Calculated properties

| formula | system | theory | remark | result |
|---|---|---|---|---|
| one indium atom incorporated on the aluminum sublattice of CoAl at 2.1 Å below the Al/Co-terminated (110) face | - | rev-vdW-DF2 | run without spin, though it may be magnetic | height of In above the clean surface's top atoms -2.06 Å; displacement of In from the lattice site 0.06 Å; distance from In to the nearest Co 2.49 Å; distance from In to the nearest Al 2.87 Å; Bader charge of In 0.18 e; largest displacement of a host atom 0.16 Å |
| indium substituted for one aluminum atom 2.7 Å beneath the aluminum-terminated (110) surface of gamma TiAl | indices of the four-atom cell | rev-vdW-DF2 | - | height of In above the clean surface's top atoms -2.73 Å; displacement of In from the lattice site 0.01 Å; distance from In to the nearest Al 2.81 Å; distance from In to the nearest Ti 2.90 Å; Bader charge of In -1.20 e; largest displacement of a host atom 0.09 Å |
| substitutional In at the Ir site 0.6 Å below the Si-terminated IrSi(011) surface | axes b < a < c, In relaxes off the site | rev-vdW-DF2 | - | height of In above the clean surface's top atoms 0.96 Å; displacement of In from the lattice site 1.65 Å; distance from In to the nearest Ir 2.76 Å; distance from In to the nearest Si 2.86 Å; Bader charge of In 0.48 e; largest displacement of a host atom 0.25 Å |
| In_Pt defect 4.6 Å below the Pt(111) surface | - | rev-vdW-DF2 | - | height of In above the clean surface's top atoms -4.53 Å; displacement of In from the lattice site 0.04 Å; distance from In to the nearest Pt 2.80 Å; Bader charge of In 1.04 e; largest displacement of a host atom 0.08 Å |
| In_Al defect 4.7 Å below the Al(111) surface | - | rev-vdW-DF2 | - | height of In above the clean surface's top atoms -4.66 Å; displacement of In from the lattice site 0.04 Å; distance from In to the nearest Al 2.91 Å; Bader charge of In -0.61 e; largest displacement of a host atom 0.14 Å |
| In_Mo defect 1.4 Å below the Mo(100) surface | - | rev-vdW-DF2 | - | height of In above the clean surface's top atoms -0.95 Å; displacement of In from the lattice site 0.48 Å; distance from In to the nearest Mo 2.95 Å; Bader charge of In -0.13 e; largest displacement of a host atom 0.74 Å |
| indium replacing one silicon atom in the topmost atomic plane of the nickel/silicon-terminated (111) surface of NiSi | axes b < a < c | rev-vdW-DF2 | - | height of In above the clean surface's top atoms 0.61 Å; displacement of In from the lattice site 0.67 Å; distance from In to the nearest Ni 2.68 Å; distance from In to the nearest Si 2.93 Å; Bader charge of In 0.38 e; largest displacement of a host atom 0.10 Å |
| In in place of one Si atom in the top plane of the Si-terminated MnP-type RhSi(011) surface | axes b < a < c | rev-vdW-DF2 | - | height of In above the clean surface's top atoms 0.64 Å; displacement of In from the lattice site 0.64 Å; distance from In to the nearest Rh 2.69 Å; distance from In to the nearest Si 2.86 Å; Bader charge of In 0.49 e; largest displacement of a host atom 0.14 Å |
| In_Cu defect 3.6 Å below the Cu(100) surface | - | rev-vdW-DF2 | - | height of In above the clean surface's top atoms -3.47 Å; displacement of In from the lattice site 0.09 Å; distance from In to the nearest Cu 2.61 Å; Bader charge of In 0.37 e; largest displacement of a host atom 0.19 Å |
| In substituting for one Ru atom in the first layer of the Ru(10-10) surface | - | rev-vdW-DF2 | - | height of In above the clean surface's top atoms 0.53 Å; displacement of In from the lattice site 0.53 Å; distance from In to the nearest Ru 2.82 Å; Bader charge of In 0.36 e; largest displacement of a host atom 0.08 Å |
| In in place of one Si atom 3.1 Å below the Ni-terminated δ-Ni2Si(100) surface | axes b < a < c | rev-vdW-DF2 | - | height of In above the clean surface's top atoms -3.05 Å; displacement of In from the lattice site 0.04 Å; distance from In to the nearest Ni 2.47 Å; Bader charge of In 0.43 e; largest displacement of a host atom 0.26 Å |
| In substituting for one Nb atom in the first layer of the Nb(110) surface | - | rev-vdW-DF2 | - | height of In above the clean surface's top atoms 0.35 Å; displacement of In from the lattice site 0.35 Å; distance from In to the nearest Nb 3.01 Å; Bader charge of In -0.48 e; largest displacement of a host atom 0.15 Å |
| In_Ta defect 2.2 Å below the Ta(110) surface | - | rev-vdW-DF2 | - | height of In above the clean surface's top atoms -2.27 Å; displacement of In from the lattice site 0.03 Å; distance from In to the nearest Ta 2.91 Å; Bader charge of In -0.43 e; largest displacement of a host atom 0.11 Å |
| In_Ir defect 3.8 Å below the Ir(100) surface | - | rev-vdW-DF2 | the real surface reconstructs, unlike this one | height of In above the clean surface's top atoms -3.75 Å; displacement of In from the lattice site 0.02 Å; distance from In to the nearest Ir 2.78 Å; Bader charge of In 0.86 e; largest displacement of a host atom 0.08 Å |
| one indium atom replacing a host atom in the outermost atomic plane of the stepped (211) face of rhodium | - | rev-vdW-DF2 | - | height of In above the clean surface's top atoms 0.35 Å; displacement of In from the lattice site 0.37 Å; distance from In to the nearest Rh 2.78 Å; Bader charge of In 0.50 e; largest displacement of a host atom 0.07 Å |